Task: estimate the crystal optics for second-harmonic generation (r²SCAN+rVV10's bands, shifted to HSE06's gap) result for Rb2MgSiS4 in C2 (wavelength: 1064).
Answer: Poynting-vector walk-off ρ (optimal PM direction, λ = 1064 nm) 2.7 degrees, birefringence at 1064 nm 0.101 and shortest wavelength generated by phase-matched frequency doubling 357 nm